With r2SCAN, we obtain for Sn substituting for Si at the (113) twin boundary in C54 TiSi₂ (solute coverage 1.4 nm⁻², axes a < b < c) a min. Sn-Si interatomic distance, d_min of 2.80 Å, a min. Sn-Ti interatomic distance, d_min of 2.81 Å, a tin solute charge by Bader partitioning of -0.10 e and an extra boundary-normal displacement of the grains compared with the clean boundary (positive = expansion) of 0.06 Å.